rev-vdW-DF2 predicts that the band of the W-C stretch of C bonded to three Mo, O and W (one mode per cell) at the reacting site after the step W(CO)6 → W(CO)5* + CO* on bare Mo(110) (1.1 nm² cell) (remark: the product may have lower forms) has a mean length of the stretching bonds of 2.129 Å.

LC-ωPBE-D3(BJ)/SMD//B3LYP-D4 predicts that water-induced Zr–O bond scission in aqueous ZrF3-OZr(OH)3 (a molecular model of ZrO2) (hydrolysis pathway, in pure water, 3 extra water molecules treated explicitly) (remark: this method missed its lab check; includes the metal's uptake of water; the metal may hold too few waters; forms with a further bridge, which can be much lower, were left out) has a Gibbs energy of the reactant complex relative to the separated reactants (25 °C) of -107.0 kJ/mol and a Gibbs energy of the transition state relative to the separated reactants (Zr-O breaks, 25 °C) of -55.2 kJ/mol.

PBE0-D3(BJ)/SMD//B3LYP-D4 predicts that the acid hydrolysis of the Si-O bond in Si(OH)2F-OH by aqueous H3O⁺ (plus 3 explicit H2O, etchant conc. 1 M, proceeding associatively) (remark: this method missed its lab check; in ωB97M-V/SMD it lies below a neighboring minimum, so is no barrier from that side; probably too high, as the hydronium must stay beside the bond) has a Gibbs energy of the first transition state relative to the separated reactants (Si-O forms, 25 °C) of 62.1 kJ/mol, a Gibbs energy of the second transition state relative to the separated reactants (H transfer, 25 °C) of 58.2 kJ/mol and a Gibbs energy of the third transition state relative to the separated reactants (H transfer, 25 °C) of 59.4 kJ/mol.

PBEsol on HSE06 geometries gives the aluminum–boron complex (Al_Si–B_Si) in zircon-type HfSiO4 (charge -1, spin 1/2, about Cs symmetry, nucleus: O with 1 Al at 1.73 Å and 2 Hf at 2.04 to 2.15 Å, 2.77 Å from the atom with the most spin, mean of 2 alike) (remark: the sign means little, as η is near 1) a quadrupole coupling eQVzz/h of ¹⁷O of 0.65 MHz.

r²SCAN gives an indium-for-zinc substitution (In_Zn) in MgZn7Se8 in F-43m, no. 216 (ordered alloy, Wyckoff position 4b, coordinated by 4 Se at an average distance of 2.47 Å) (remark: this charge state isn't settled) a distance from the In atom to its nearest neighbour, Se (charge 0) of 2.73 Å and a displacement of the In atom from the lattice site (charge 0) of 0.07 Å.

r²SCAN+rVV10 predicts that a C atom (bonded to H and 2 C, and to Co of the surface; C-C 1.43 to 1.44 Å, C-surface Co 2.36 Å; one of 2 alike) of intact adsorbed PhSH on bare Co(0001) (coverage 1.19 per nm²) (remark: at best metastable, as a reacted form is lower) has a bond length C-H of 1.09 Å and a height above the adsorbate-free surface's top heavy atom of 2.0 Å.

r²SCAN gives a Ga atom (bonded to 5 O; to 4 O without the defect; 3.52 Å from the defect) at an O vacancy with one H 4.8 Å away (charge -1; as H on metal; the missing O was bonded to 1 In and 2 Zn; the metals nearest to the vacant site are In at 1.4 Å, Zn at 2.0 Å, Zn at 2.5 Å, Zn at 3.1 Å and Zn at 3.3 Å) in amorphous multicomponent oxide with In, Ga and Zn cations in a mole ratio of 1:1:2 (remark: not checked against measurements; a learned potential made the glass; metals trap two of the electrons, and in HSE06 such forms are almost never as stable as charge +1; without the cell's charged background, about 0.2 eV higher per unit of positive charge; with the core hole its sign may differ) an initial-state Ga 1s binding-energy shift (relative to its element's mean in the defect-free film) of -0.47 eV and an initial-state Ga 1s binding-energy shift (relative to the same atom without the defect) of -0.45 eV.

HSE predicts that the fluorine–yttrium complex (F_O–Y_Zr) in monoclinic ZrO2 in P21/c, no. 14 (ground-state structure at each charge state q) (remark: the supercell may bias an open shell's anisotropy; not checked against measurements) has a change in formation energy at a hydrostatic volume change of -1.5% (charge +1, Fermi level at the valence band top) of 103 meV, a change in formation energy at a hydrostatic volume change of +1.5% (charge +1, Fermi level at the valence band top) of -135 meV, a change in formation energy at -2% biaxial strain in the (001) plane (charge +1, Fermi level at the valence band top) of 144 meV, a change in formation energy at +2% biaxial strain in the (001) plane (charge +1, Fermi level at the valence band top) of -215 meV, a change in formation energy at -1% strain under uniaxial stress along [100] (charge +1, Fermi level at the valence band top) of 19 meV and a change in formation energy at +1% strain under uniaxial stress along [100] (charge +1, Fermi level at the valence band top) of -30 meV.

r²SCAN with semicore states predicts that an O atom (bonded to 1 In, 1 Ga and 1 Zn at 1.82 to 2.12 Å) in amorphous multicomponent oxide with In, Ga and Zn cations in a mole ratio of 2:1:2 (pristine, quenched model 7) (remark: such values missed their lab check; a learned potential made the glass) has a quadrupole coupling C_Q of ¹⁷O of 5.30 MHz.

rev-vdW-DF2//r²SCAN+rVV10 predicts that the etch step *AlCl2 + Cl2(g) → *AlCl2-Cl + Cl (on 1 Al and 1 N), where Cl is shared with Al (Cl2 splitting its Cl-Cl bond; once the site has reacted with 2 Cl2) on (10-10)-oriented AlN with a clean surface (0.93 nm² supercell) (remark: not checked against measurements; other bonds change too; the product is barely a minimum; the product isn't quite the equation's) has a reaction energy (from the separated reactants to the product) of -2.95 eV.

HSE06 on r²SCAN+rVV10 geometries predicts that polar orthorhombic (Pca21) Hf0.5Zr0.5O2 ((101) film at +1% biaxial strain, one quasi-random Hf16Zr16O64 cell, uniform polarization reversal with oxygen crossing the cation planes, through Pbcm) (remark: not checked against measurements) has a switching barrier of 198.3 meV per formula unit.

r²SCAN+rVV10 predicts that a slab model of the antipolar orthorhombic Pbca Hf0.5Zr0.5O2 (001) surface (free-standing, 6 cation layers) (indexed on a 10.0 × 5.2 × 5.1 Å cell, Hf and Zr in alternate planes, bare, doped with 1 Ti for Hf per 53 Å² cell, dopants in the outermost cation layer) (remark: not checked against measurements) has a solution energy (taking up rutile TiO2 and giving off monoclinic HfO2) of -0.608 eV per Ti and a change on doping in the vacuum-level step (face near the dopants minus far face) of 0.09 eV.